DFT results

PBE gives a neutral cadmium vacancy (site 1 of 2) in Cd2MgO6Zn3 in Cm, no. 8 (36-atom simulation cell, with respect to the elemental phases) a formation energy of 4.56 eV.

PBEsol+D3(BJ) gives a neutral copper vacancy in 2H-CuGaO2 in P6_3/mmc, no. 194 (32-atom simulation cell, with respect to the elemental phases) (remark: doubtful: it includes the strain energy of another functional's geometry) a formation energy of 1.38 eV.

r2SCAN+rVV10 gives a neutral bismuth vacancy (next to 1 Se and 5 Te) in BiSbSeTe2 in P1, no. 1 (30-atom simulation cell, with respect to the elemental phases) (remark: doubtful: it includes the strain energy of another functional's geometry) a formation energy of 1.61 eV.

PET-OMAD-S (machine-learned potential) predicts that a neutral nitrogen vacancy (site 5 of 6) in Ge3N8SiSn2 in Cm, no. 8 (28-atom simulation cell, with respect to the elemental phases) has a formation energy of 1.62 eV.

PET-OMat-S (machine-learned potential) gives a neutral zirconium-on-hafnium antisite defect (site 2 of 2) in Hf2O8TiZr in P2, no. 3 (36-atom simulation cell, with respect to the elemental phases) a formation energy of 0.38 eV.

PET-OMat-S (machine-learned potential) gives a neutral chlorine vacancy in rock-salt ClLi (54-atom supercell, Li-rich conditions) a formation energy of -0.16 eV.

PBEsol gives a neutral selenium vacancy (site 2 of 3) in Se3TeZn4 in R3m, no. 160 (32-atom simulation cell, with respect to the elemental phases) a formation energy of 3.56 eV.

PBE gives a neutral scandium-on-aluminum antisite defect in Al2CdMgSc4 in R-3m, no. 166 (32-atom simulation cell, with respect to the elemental phases) (remark: doubtful: it includes the strain energy of another functional's geometry) a formation energy of 2.26 eV.

r2SCAN predicts that a neutral magnesium vacancy (site 3 of 3) in CdMg3O8Zn4 in Pm, no. 6 (32-atom simulation cell, with respect to the elemental phases) (remark: doubtful: it includes the strain energy of another functional's geometry) has a formation energy of 8.83 eV.

SevenNet-l3i5+D3(BJ) (machine-learned potential) predicts that neutral interstitial oxygen in PtS8Zr3 in R-3m, no. 166 (24-atom simulation cell, with respect to the elemental phases) has a formation energy of 2.01 eV.

PBEsol+D3 predicts that neutral interstitial lithium in BiClTe in P6_3mc, no. 186 (biaxial ε_∥ = -1%, (0001) plane in the ordered lattice's basis, cell size 24 atoms, μ_i at pure-element values) (remark: doubtful: it includes the strain energy of another functional's geometry) has a formation energy of -1.19 eV.

r2SCAN gives neutral interstitial copper in BiGe2Sb3Te8 in P1, no. 1 (28-atom simulation cell, with respect to the elemental phases) (remark: doubtful: it includes the strain energy of another functional's geometry) a formation energy of 0.58 eV.

PBE gives neutral interstitial oxygen in cubic InP in F-43m, no. 216 (32-atom supercell, In-rich conditions) (remark: doubtful: it includes the strain energy of another functional's geometry) a formation energy of -0.80 eV.

r2SCAN predicts that a neutral zirconium vacancy in D023 Al3Zr in I4/mmm, no. 139 (32-atom supercell, Zr-rich conditions) (remark: doubtful: it includes the strain energy of another functional's geometry) has a formation energy of 3.02 eV.

optB88-vdW predicts that a neutral tantalum-on-molybdenum antisite defect in MoS4Ta in P-6m2, no. 187 (24-atom simulation cell, with respect to the elemental phases) (remark: doubtful: it includes the strain energy of another functional's geometry) has a formation energy of -0.54 eV.

PBE gives a neutral manganese vacancy (site 1 of 3) in Mn5O8 in C2/m, no. 12 (26-atom supercell, Mn-rich conditions) (remark: doubtful: this method may have relaxed the cell to another structure than the given one) a formation energy of 2.66 eV.

r2SCAN+rVV10 predicts that a neutral sulfur vacancy in CdPbSSe in R3m, no. 160 (28-atom simulation cell, with respect to the elemental phases) has a formation energy of 2.93 eV.

PBEsol gives neutral interstitial argon in t-LaNbO4 (24-atom simulation cell, with respect to the elemental phases) a formation energy of 4.66 eV.

PBEsol gives a neutral nitrogen vacancy (next to 1 Nb, 4 Ta and 1 Ti) in N5Nb2Ta2Ti in I4/mmm, no. 139 (50-atom simulation cell, with respect to the elemental phases) a formation energy of 1.14 eV.

r2SCAN predicts that a neutral tungsten-on-hafnium antisite defect (site 2 of 2) in C5Hf3W3 in Cm, no. 8 (33-atom simulation cell, with respect to the elemental phases) has a formation energy of 2.64 eV.

rev-vdW-DF2 predicts that a neutral titanium vacancy in MoSe2Te2Ti in P-6m2, no. 187 (24-atom simulation cell, with respect to the elemental phases) has a formation energy of 2.12 eV.

PBEsol gives neutral interstitial lithium in B3 AlSb (32-atom supercell, Sb-rich conditions) a formation energy of 0.27 eV.

PBE predicts that a neutral cobalt vacancy (site 3 of 3) in Co5Fe6Ni in Pmmm, no. 47 (24-atom simulation cell, with respect to the elemental phases) has a formation energy of 1.56 eV.

BLYP gives a neutral molybdenum-on-tungsten antisite defect (next to 3 Mo, 1 Ta and 4 W) in MoTaW6 in R-3m, no. 166 (32-atom simulation cell, with respect to the elemental phases) (remark: doubtful: it includes the strain energy of another functional's geometry) a formation energy of -0.03 eV.

PBE predicts that a neutral manganese-on-nickel antisite defect in Mn2NiO3 in P-3m1, no. 164 (48-atom simulation cell, with respect to the elemental phases) has a formation energy of -1.19 eV.

SevenNet-l3i5 (machine-learned potential) gives a neutral oxygen vacancy (next to 1 Ti and 2 Zr) in HfO8TiZr2 in Cmmm, no. 65 (24-atom simulation cell, with respect to the elemental phases) a formation energy of 5.85 eV.

PBEsol+D3(BJ) gives neutral interstitial hydrogen in SeZn in P6_422, no. 181 (24-atom supercell, Zn-rich conditions) (remark: doubtful: it includes the strain energy of another functional's geometry) a formation energy of 1.40 eV.

PBE gives a neutral In vacancy (10-fold site) in In5Bi in R-3m (24-atom cell, Bi-rich) a formation energy of 0.53 eV.

PBEsol predicts that a neutral carbon vacancy in alpha-cristobalite-like CO2 (24-atom supercell, O-rich conditions) has a formation energy of 5.12 eV.

PBE predicts that a neutral Ni vacancy in NiAl7 in P-1 (32-atom cell, Al-rich) (remark: doubtful: it includes the strain energy of another functional's geometry) has a formation energy of 0.67 eV.

PBEsol predicts that a neutral arsenic vacancy in AsKZn in P6_3/mmc, no. 194 (24-atom simulation cell, with respect to the elemental phases) has a formation energy of 3.05 eV.

SevenNet-l3i5+D3(BJ) (machine-learned potential) gives a neutral silicon-on-chromium antisite defect in hexagonal CrSi2 (27-atom supercell, Cr-rich conditions) a formation energy of 3.79 eV.